{"formula": "CsCdTlCl6", "sg": "P312", "case": "(11-20) surface, 6.8 Å film", "xc": "HISS", "electron affinity χ [eV]": 4.69}
{"formula": "Ga1 In1 S1 Se2", "sg": "R3m", "case": "2D sheet, 1L", "xc": "HSEsol", "remark": "doubtful", "electron affinity χ [eV]": 3.93}
{"formula": "In2 S1 Se1", "sg": "Pmn21", "case": "2D sheet, N = 2 layers", "xc": "r2SCAN+D3(BJ)-ATM+SOC", "electron affinity χ [eV]": 4.44}
{"formula": "PbO2", "sg": "Pnma", "case": "(001) surface, 14.1 Å film", "xc": "PBEsol", "remark": "doubtful: the cells may differ in a second way, such as a distortion that only some of them made, so their differences needn't come from the stated change", "electron affinity χ [eV]": 7.78}
{"formula": "Cd1 Cl1 I1", "sg": "P21/m", "case": "2D sheet, 1L", "xc": "rVV10", "electron affinity χ [eV]": 3.97}
{"formula": "(100)-oriented orthorhombic LaYO3 surface", "case": "12.1 Å thick film", "xc": "r2SCAN", "electron affinity χ [eV]": 1.77}
{"formula": "(11-20)-oriented Cd5 S3 Te2 surface", "sg": "R3m", "case": "6.4 Å thick film", "xc": "r2SCAN", "electron affinity χ [eV]": 3.85}
{"formula": "O7 Se1 Te2", "case": "2D sheet", "xc": "HISS", "electron affinity χ [eV]": 4.26}
{"formula": "BaSrCrO4", "sg": "P21/m", "case": "(010) surface, 11.5 Å film", "xc": "r2SCAN", "electron affinity χ [eV]": 2.28}
{"formula": "CdZnSeTe", "sg": "Cc", "case": "(010) surface, 12.9 Å film", "xc": "HISS", "electron affinity χ [eV]": 3.68}
{"formula": "(11-20)-oriented Al1 B1 N2 surface", "sg": "R3m", "case": "7.1 Å thick film", "xc": "r2SCAN", "electron affinity χ [eV]": 2.42}
{"formula": "(100)-oriented Ag1 Al1 Hg2 Se4 surface", "sg": "I-42m", "case": "12.0 Å thick film", "xc": "rMS-RPBEl", "electron affinity χ [eV]": 4.74}
{"formula": "(100)-oriented Bi1 S3 Sc1 surface", "sg": "P21/m", "case": "6.1 Å thick film", "xc": "HSE06", "electron affinity χ [eV]": 4.21}
{"formula": "(100)-oriented Cu1 O6 Ta2 surface", "sg": "P-1", "case": "10.9 Å thick film", "xc": "HSEsol", "remark": "not the ground state", "electron affinity χ [eV]": 4.18}
{"formula": "(010)-oriented Cr1 La1 S3 surface", "sg": "Pnma", "case": "7.5 Å thick film", "xc": "HSEsol", "electron affinity χ [eV]": 4.87}
{"formula": "CeH2P2O6", "sg": "P-3m1", "case": "sheet, 2 layers", "xc": "LDA", "electron affinity χ [eV]": 5.51}
{"formula": "(11-20)-oriented Ba1 Si1 Sn1 Sr1 Zn2 surface", "sg": "P3m1", "case": "4.4 Å thick film", "xc": "vdW-DF2", "electron affinity χ [eV]": 2.12}
{"formula": "In4GaAs3Sb2", "sg": "Cm", "case": "(010) surface, 4.4 Å film", "xc": "SOGGA", "electron affinity χ [eV]": 3.65}
{"formula": "(001)-oriented Mg1 S8 V4 surface", "sg": "F-43m", "case": "14.6 Å thick film", "xc": "r2SCAN", "electron affinity χ [eV]": 5.50}
{"formula": "Sb4 Se3 Te3", "case": "2D sheet", "xc": "TPSS", "remark": "doubtful", "electron affinity χ [eV]": 4.61}
{"formula": "YSc4N5", "sg": "C2/m", "case": "(100) surface, 9.3 Å film", "xc": "r2SCAN", "electron affinity χ [eV]": 2.97}
{"formula": "WMoSe2Te2", "sg": "Cm", "case": "sheet, 1 layer", "xc": "r2SCAN-L", "electron affinity χ [eV]": 3.73}
{"formula": "HRhS2", "sg": "Pmn21", "case": "sheet, 1 layer", "xc": "LDA", "electron affinity χ [eV]": 4.88}
{"formula": "Ag2 Br6 Ru1", "case": "2D sheet", "xc": "HSE06", "electron affinity χ [eV]": 6.22}